First-principles data

Task: estimate the rev-vdW-DF2 on r2SCAN+rVV10 geometries result for one F atom on unsupported pristine single-layer graphene (remark: r2SCAN+rVV10 missed the one such barrier measured; bonds of the sheet break open; partly strain, at r2SCAN+rVV10's lattice constant).
Answer: energy of the membrane-crossing transition state relative to the separated atom and sheet 7.20 eV and relative energy at the transition state for passing through the sheet (reference ½ F2) 8.38 eV